Computed values

[HSE06] HfW₂TiO₈ (space group Immm) (remark: doubtful: it includes the strain energy of another functional's geometry): formation energy from the elements = -2.59 eV per atom